Calculations on O in place of one N atom in the top plane of the TiN(100) surface with BEEF-vdW on rescaled rev-vdW-DF2 geometries (remark: the same calculation in rev-vdW-DF2 missed its lab check on pure metals; reference state: run without spin, though it may be magnetic) yield a segregation energy relative to the equivalent site 4.3 Å below the surface (negative if this site is favored) of -0.54 eV.
With PBEsol on rescaled r2SCAN geometries (VASP), we obtain for Sb on Si's site at the triple Shockley stacking fault (5,3) on (0001) in SiC in P63mc (4H polytype, Zhdanov numbers counted towards the Si face, charge +1) (remark: not checked against measurements; uncertain by about 0.01 eV from the potential step across the fault) a segregation energy (on the site nearest the fault plane, negative if bound, from the bulk's hexagonal site, from the side of the polar fault on which the guest's energy is lower) of 0.181 eV and a segregation energy (on the lowest site near the fault, negative if bound, from the bulk's hexagonal site, from the side of the polar fault on which the guest's energy is lower) of 0.112 eV.
Calculations on Ga_Al at the (111) intrinsic stacking fault in aluminum (Al) in Fm-3m, cubic with r2SCAN (remark: not checked against measurements) yield an E_seg at the site nearest the fault plane, negative for binding of -0.030 eV.
With PBEsol on r2SCAN geometries, we obtain for Cr_Cu at the unstable stacking fault along the 1/6[11-2] slip path on (111) in copper (Cu) in Fm-3m, cubic (remark: not checked against measurements) an E_seg at the site nearest the fault plane, negative for binding of -0.016 eV.
Calculations on Fe substituting for Zn at the (111) coherent twin boundary in zinc selenide (ZnSe) in F-43m, cubic (rotation twin, q = +1) with r2SCAN (remark: not checked against measurements) yield a dopant segregation energy at the site closest to the fault plane, taken from the side of the polar fault with the lower dopant energy, negative values meaning segregation is favored of -0.004 eV.
With BEEF-vdW on rescaled rev-vdW-DF2 geometries, we obtain for the Sc-terminated ScSi(010) slab with one Ge atom substituted for Sc in its uppermost atomic plane (axes c < a < b) (remark: the same calculation in rev-vdW-DF2 missed its lab check on pure metals; run without spin, though it may be magnetic; reference state: run without spin, though it may be magnetic) a segregation energy relative to the equivalent site 4.8 Å below the surface (negative if this site is favored) of -1.22 eV.
With r2SCAN, we obtain for boron interstitial at the I2 intrinsic stacking fault on the (0001) plane in ruthenium (Ru) in P6_3/mmc, hexagonal (remark: not checked against measurements) a minimum segregation energy over the fault sites (E_seg < 0 when bound) of -1.614 eV.
With HSE06 on r2SCAN geometries, we obtain for Mn on In's site at the antiphase boundary on (110) in InAs in F-43m (after sliding sideways from the ideal structure, charge -1) (remark: not checked against measurements) an E_seg at the site nearest the fault plane, negative for binding of 0.374 eV and a segregation energy at the lowest-energy site near the fault (negative = bound) of -0.047 eV.
Calculations on Zn substituting for Mo at the (112) coherent twin boundary in molybdenum (Mo) in Im-3m, cubic with PBEsol on r2SCAN geometries (remark: not checked against measurements) yield an E_seg at the site nearest the fault plane, negative for binding of 0.023 eV and a segregation energy at the lowest-energy site near the fault (negative = bound) of -0.170 eV.
With r2SCAN+rVV10 on rescaled rev-vdW-DF2 geometries, we obtain for C substituted for one Ta atom 0.6 Å beneath the N-terminated (10-11) surface of ε-TaN (C moves off-site on relaxation) (remark: the same calculation in rev-vdW-DF2 missed its lab check on pure metals; reference state: metastable, as a structure with a displaced host atom lies over 1 eV lower) a segregation energy relative to the equivalent site 3.7 Å below the surface (negative if this site is favored) of -4.87 eV.
With r2SCAN, we obtain for Y_Ir at the unstable stacking fault along the 1/6[11-2] slip path on (111) in iridium (Ir) in Fm-3m, cubic (remark: not checked against measurements) an E_seg at the site nearest the fault plane, negative for binding of -0.484 eV and a Δγ per 1% of sites (dilute random solution estimate) of -28.9 mJ/m².
With PBEsol on rescaled r2SCAN geometries (VASP), we obtain for Ge substituting for Sc at the (111) coherent twin boundary in scandium trialuminide (Al3Sc) in Pm-3m, cubic (mirror twin) (remark: not checked against measurements; the reference site may not be converged) an E_seg at the site nearest the fault plane, negative for binding of -0.145 eV.
Calculations on one Ni atom filling a monovacancy 1.9 Å beneath the Pd(100) surface with r2SCAN+rVV10 on rescaled rev-vdW-DF2 geometries (remark: the same calculation in rev-vdW-DF2 missed its lab check on pure metals; reference state: magnetic, but relaxed without spin) yield a segregation energy relative to the equivalent site 3.9 Å below the surface (negative if this site is favored) of 0.05 eV.
With HSE06 on r2SCAN geometries, we obtain for selenium on an oxygen site at an I2-type (0001) stacking fault in zinc oxide (ZnO) in P6_3mc, hexagonal (defect charge of 0) (remark: not checked against measurements) an E_seg at the site nearest the fault plane, negative for binding of -0.140 eV.
With HSE06 on r2SCAN geometries, we obtain for bismuth on an arsenic site at an antiphase domain boundary lying on (110) in aluminum arsenide (AlAs) in F-43m, cubic (laterally displaced from the ideal structure, net charge 0 e (e > 0)) (remark: not checked against measurements; the reference site may not be converged) an E_seg at the site nearest the fault plane, negative for binding of -0.420 eV.
Calculations on Y substituting for W at the (112) coherent twin boundary in tungsten (W) in Im-3m, cubic with r2SCAN (remark: not checked against measurements; the reference site may not be converged) yield an E_seg at the site nearest the fault plane, negative for binding of -0.267 eV and a segregation energy at the lowest-energy site near the fault (negative = bound) of -0.335 eV.